Simulation summary

## Ca3Ag2 (100) (space group P4/mbm), 8.0 Å film
r2SCAN meta-GGA results
work function: 2.87 eV

## Pd2AsTe (010) (space group P21/c), 6.4 Å film
HSE06 hybrid DFT results
work function: 5.04 eV

## HfNi2Si2 (100) (space group P4/nmm), 7.4 Å film
HISS results
work function: 4.45 eV

## RuCo2Ag (11-20) (space group P3m1), 3.9 Å film
r²SCAN+rVV10 results
work function: 4.28 eV

## Mg3Y2Cu (10-10) (space group P63/mmc), 10.2 Å film
HSE06 hybrid DFT results
work function: 3.32 eV

## BiAs3 (0001) (space group R-3m), 7.3 Å film
DFT-LDA results
remark: doubtful
work function: 4.61 eV

## Ti2Ir3Sn2 (11-20) (space group R3m), 4.4 Å film
DFT (PBEsol) results
work function: 4.22 eV

## MgSc3In2 (110) (space group P4/mmm), 7.5 Å film
SCAN+rVV10 results
work function: 4.09 eV

## Al, slab cut parallel to the (0001) plane, about 14 Å thick, with Ag for the outermost Al
r2SCAN meta-GGA results
work function: 4.57 eV

## Ag4Al (110) (space group I4/m), 13.5 Å film
HISS results
work function: 4.00 eV

## Zn3In, (001) film, about 8 Å thick, with Al for the outermost In
r2SCAN meta-GGA results
work function: 4.15 eV

## Zr4TaS10 (space group C2/m), sheet, 1 layer
DFT-LDA results
work function: 5.46 eV